Formula & System & Functional & Work function [eV] \\
\hline
TaNbN$_{2}$ & (10$\bar{1}$0)-cut slab, about 10 Å thick & DFT (LDA) & 4.49 \\